DFT results

Calculations on a Zn atom (bonded to 4 O; 2.85 Å from the defect) at an O vacancy (charge 0; the missing O was bonded to 2 Ga and 1 Zn; nearest metals Ga at 1.4 Å, Ga at 1.5 Å, Zn at 2.8 Å, In at 2.9 Å and In at 3.4 Å) in amorphous InGaZnO4 with HSE06 on r²SCAN geometries (remark: such values missed their lab check; a learned potential made the glass; includes a lasting rearrangement of the glass) yield a nuclear quadrupole coupling constant C_Q of ⁶⁷Zn of 16.2 MHz.